SrGa3Te4 (space group R-3m, #166) was studied in r2SCAN+rVV10, where its energy of formation equals -0.78 eV per atom.
Sn4Sb3 (space group R-3m, #166) was studied in r2SCAN meta-GGA, where its net moment equals 0.00 μB per atom.